Calculations on the (10-10) surface of trigonal CrTiSb2 (No. 164) (7.0 Å film) with GGA-PBEsol yield a surface energy σ of 1.26 J/m2.
With GGA-PBEsol, we obtain for the (110) surface of NiAg (Pm-3m) (4.2 Å film) a surface energy σ of 1.41 J/m2.
With MACE-MPA-0 (machine-learned potential), we obtain for the (001) surface of monoclinic CuP2 (No. 14) (13.9 Å film) a surface energy σ of 0.89 J/m2.
With GGA-PBEsol, we obtain for the (010) surface of orthorhombic ordered WGe0.5Si1.5 (No. 38) (4.6 Å film) a surface energy σ of 2.29 J/m2.